DFT results

Mg solute atom at the [001] symmetric tilt Σ5 (210) grain boundary in face-centred cubic Ir, most stable site, one solute atom per 0.83 nm²; DFT (r2SCAN); d_min(Mg-Ir) at the Mg solute 2.84 Å; Bader charge on the Mg solute atom 1.65 e; Voronoi atomic volume of segregated Mg 17.5 Å^3